Computed values

Crystal  Symmetry  Theory  Crystallographic density Dx [g/cc]  Cohesive energy of the solid [eV/atom]
Al10Ga2O17  R3m, No. 160  DFT (r2SCAN)  3.62  6.11